Computed values

Within B1WC, rhombohedral B2 Ge1 O6 Zn1 (R3̄, rhombohedral) is found to have a calculated minimum direct band gap of 5.881 eV.
rhombohedral ordered Si₀.₅Ge₀.₃Sn₀.₂ (R3m, rhombohedral) (2 GPa) was studied in DFT-r2SCAN (remark: without LO-TO splitting), where its top zone-centre optical mode equals 491 1/cm.
cubic Al1 Fe1 Mn1 W1 (F4̄3m, cubic) was studied in DFT-r2SCAN, where its a equals 5.817 Å, its D_calc equals 10.85 g/cc, its mean nearest-neighbour (NN) spacing equals 2.519 Å, its shortest W–X distance (X in the first shell) equals 2.519 Å and its maximum distance from W to its first-shell neighbors equals 2.519 Å.
cubic Cl6 Cs2 Ga1 Na1 (Fm3̄m, cubic) was studied in DFT-PBEsol, where its formation energy equals -1.72 eV/atom.
Within DFT-PBEsol, double perovskite Ba₂YSbO₆ (Fm3̄m, cubic) (remark: doubtful: two programs disagree under PBEsol) is found to have a wavenumber of the lowest-lying optical phonon at the Brillouin zone centre (negative if imaginary) of -64.90 1/cm.
tetragonal ordered Hf₀.₅Zr₂.₅Rh₂Cu (I4mm, tetragonal) (+4.5% (110) biaxial strain) was studied in DFT-PBEsol (remark: without LO-TO splitting), where its top zone-centre optical mode equals 233 1/cm.
monoclinic Ag5 Ba2 S6 Y1 (C2/m, monoclinic) (-0.5% (010) biaxial strain) was studied in DFT-r2SCAN, where its total energy per atom referenced to zero strain equals 0.383 meV per atom and its mean in-plane stress σ∥ (positive = tensile) equals -0.532 GPa.
Within r2SCAN+D3(BJ), Au2Ga2Se3S (Pm) is found to have an electron effective mass of 0.28 m_0.
stannite Cu2HgGeS4 (I-42m) (-1% biaxial strain in the (110) plane) was studied in DFT-r2SCAN, where its calculated minimum direct band gap equals 0.312 eV. In the lab, unstrained Cu2HgGeS4 (high-temperature orthorhombic, Pmn21) shows a band gap of 1.6 eV.
Within DFT-r2SCAN, trigonal O1 Ti6 (P3̄1m, trigonal) (-2% (112̄0) biaxial strain) is found to have a density of states within about 0.2 eV of the Fermi energy of 0.688 states/eV per atom, a total energy per atom referenced to zero strain of 9.811 meV per atom and a mean in-plane stress σ∥ (positive = tensile) of -5.347 GPa.
rhombohedral Ag1 Lu2 Sc3 Se8 (R3m, rhombohedral) was studied in DFT-r2SCAN, where its harmonic average of the effective mass of holes over crystal directions equals 0.728 m_0.
CrB-type yttrium monosilicide (uniaxial strain ε = +1.6% along [100]) was studied in PET-OMat-S (machine-learned potential) (remark: without LO-TO splitting), where its top zone-centre optical mode equals 339 1/cm.